Simulation summary

Crystal & Symmetry & Case & Method & Result \\
\hline
CuInSnTe$_{4}$ & I-4 & - & r2SCAN+rVV10 & E$_{f}$ -0.26 eV/atom \\
PaPtP & P-6m2 & element: H & r2SCAN & average binding energy of interstitial H -0.12 eV/atom; volume expansion upon H insertion 4.7 % \\